First-principles data

Crystal & System & Functional & Remark & Result \\
\hline
otherwise H-covered Si(110) & reaction SiH3CH3(g) → SiH2CH3* + H* (dissociative adsorption) at two bonded surface atoms (bare Si and bare Si), 1.25 nm² cell & transition-state theory on r2SCAN+rVV10 & this method missed its lab check on barriers & log10 of the surface reaction rate constant in s⁻¹, starting from the adsorbed state, at 800 °C 10.5; log10 of the surface reaction rate constant in s⁻¹, starting from the adsorbed state, at 1000 °C 10.8 \\
H/Si(001)-(2×1), H-covered everywhere but the reaction site & reaction NH3(g) → NH2* + H* (dissociative adsorption) at the two atoms of one dimer (bare Ge and bare Ge), 2.36 nm² cell & transition-state theory on ωB97M-V//r2SCAN+rVV10 with a CCSD(T) cluster correction & r2SCAN+rVV10 missed its lab check on barriers & log10 of the surface reaction rate constant in s⁻¹, starting from the adsorbed state, at 800 °C 6.7; log10 of the surface reaction rate constant in s⁻¹, starting from the adsorbed state, at 1000 °C 7.6 \\
α-cristobalite SiO2(101) terminated by 4.9 non-geminal single silanol groups per nm² & reaction O-H* + Mo(NtBu)2(NMe2)2 → O-Mo(NtBu)(NHtBu)(NMe2)2* (addition across a double bond), 1.63 nm² cell & transition-state theory on r2SCAN+rVV10 & not checked against measurements & log10 of the surface reaction rate constant in s⁻¹, starting from the adsorbed state, at 100 °C 9.0; log10 of the surface reaction rate constant in s⁻¹, starting from the adsorbed state, at 200 °C 9.8; log10 of the surface reaction rate constant in s⁻¹, starting from the adsorbed state, at 300 °C 10.3; log10 of the surface reaction rate constant in s⁻¹, starting from the adsorbed state, at 400 °C 10.6 \\